{"compound": "MnTcF6", "space_group": "Fm-3m", "system": "spins ferromagnetic", "method": "r2SCAN0", "calculated VBM–CBM gap [eV]": 5.3}
{"compound": "Co2NiAl5", "space_group": "I4mm", "system": "-1.2% uniaxial strain along [100]", "method": "PBEsol", "V/N [Å³ per atom]": 12}
{"compound": "ZrRuCoMg", "space_group": "F-43m", "method": "HSE06", "remark": "doubtful: a missing or small moment may come from starting with too little spin, or none; without LO-TO splitting", "top zone-centre optical mode [cm^-1]": 314}
{"compound": "Co3CuAl4", "space_group": "P2/m", "method": "PBEsol", "formation energy [eV per atom]": -0.4}